Computed values

barium ruthenium oxide (Ba<sub>3</sub>Ru<sub>2</sub>O<sub>7</sub>) in I4/mmm, No. 139 / DFT-PBEsol / enthalpy of formation: -2.02 eV/atom
ordered LiBa<sub>0.5</sub>Sr<sub>0.5</sub>Br<sub>3</sub> in P4/mmm, No. 123 / PBE+D3 (remark: doubtful: it includes the strain energy of another functional's geometry) / enthalpy of formation: -2.07 eV/atom
Sb<sub>6</sub>SeTe<sub>8</sub> in Cm, No. 8 / TPSS (remark: doubtful: it includes the strain energy of another functional's geometry) / enthalpy of formation: -0.13 eV/atom
ordered Al<sub>0.5</sub>Ga<sub>0.5</sub>N in P3m1, No. 156 / DFT-PBE / enthalpy of formation: -0.86 eV/atom